According to HSE06 ΔSCF on r2SCAN+rVV10 geometries, an N atom (in a molecule with no bond to the surface; bonded to 2 H and C; accepting an H bond from O, donating 2 H bonds to O) of intact adsorbed (3-aminopropyl)triethoxysilane on α-cristobalite SiO2(101) with 2.4 OSiMe3 and 2.4 OH per nm² (coverage 0.61 per nm²) (remark: not checked against measurements; one of several forms of this termination) has a core-level N 1s binding-energy shift (relative to N bonded to 2 H and C in gaseous APTES) of -0.61 eV.

At the r2SCAN ΔSCF on r2SCAN+rVV10 geometries level, an N atom (bonded to H and 2 Si, and to Al of the surface; donating an H bond to N) of intact adsorbed SiMe3(NHSiMe3) on pristine AlN (10-10) facet (surface coverage 0.59 nm⁻²) (remark: not checked against measurements; at best metastable, as a reacted form is lower) shows a core-level N 1s binding-energy shift (relative to N bonded to H and 2 Si in gaseous SiMe3(NHSiMe3)) of 0.86 eV, an initial-state part of the N 1s shift (relative to N bonded to H and 2 Si in gaseous SiMe3(NHSiMe3)) of 2.34 eV and a final-state (screening) part of the N 1s shift (relative to N bonded to H and 2 Si in gaseous SiMe3(NHSiMe3)) of -1.48 eV.